Simulation summary

Compound; Space group; Theory; Remark; Formation energy referenced to the I-42m phases of Li3PO4 and Li3PS4 [meV/atom]
Li3PS3O; Cm; DFT (PBEsol); doubtful: the cell and its end members may not have kept one structure; 27.19